DFT results

According to rVV10, Pt₄SSe₇ (P3m1) has a softest optical mode frequency at q = 0 (negative if unstable) of 24.35 cm^-1.
According to HSE, Cd₂Au₃Si (R3̄m) (fixed Cd₂Ni₃Si cell) has a softest optical mode frequency at q = 0 (negative if unstable) of -77.40 cm^-1.
At the GGA-PBEsol level, BaNi₃Ag₂ (P6/mmm) shows a softest optical mode frequency at q = 0 (negative if unstable) of 22.68 cm^-1.
At the GGA-PBEsol level, Al₄NAs₂P (P3m1) shows a softest optical mode frequency at q = 0 (negative if unstable) of 50.91 cm^-1.
According to PET-MAD-S 1.6 (machine-learned potential), CaPt2Zn3 (P6/mmm) has a softest optical mode frequency at q = 0 (negative if unstable) of 85.35 cm^-1.
At the GGA-PBEsol level, Al₂SiS (I4̄2d) shows a softest optical mode frequency at q = 0 (negative if unstable) of 108.9 cm^-1, a κl,avg (300 K) of 20.71 W/(m·K), a κL (⊥ c, 300 K) of 21.35 W/(m·K), a c-axis κ_lat at 300 K of 19.43 W/(m·K) and a Tr(κL)/3 at 300 K with zero isotopic mass variance of 20.84 W/(m·K).
According to r²SCAN, K2MgC2O6 (R-3m) has a softest optical mode frequency at q = 0 (negative if unstable) of 83.80 cm^-1.
At the PET-MAD-S 1.6 (machine-learned potential) level, SrLa₂S₂F₄ (I4/mmm) (+1% (001) biaxial strain, out-of-plane dimension fixed) shows a softest optical mode frequency at q = 0 (negative if unstable) of 67.23 cm^-1.
At the HISS level, Hf2Ge (I4/mcm) (-3% biaxial strain in the (001) plane) shows a softest optical mode frequency at q = 0 (negative if unstable) of 94.70 cm^-1.
At the GGA-PBEsol level, Sc₄Au₃In (R3̄m) ((101̄0) plane strained biaxially by +2%) shows a softest optical mode frequency at q = 0 (negative if unstable) of 12.77 cm^-1.
At the r2SCAN+rVV10 level, Pb₃Bi₂Se₆ (R3̄m) shows a softest optical mode frequency at q = 0 (negative if unstable) of 21.58 cm^-1.
At the GGA-PBEsol level, SrSnSeO₆ (P312) (fixed CaSnSeO₆ cell) shows a softest optical mode frequency at q = 0 (negative if unstable) of 94.48 cm^-1, an average high-frequency dielectric constant of 3.704, a n∞ (orientational average) of 1.924 and a birefringence Δn (ne − no) of -0.186.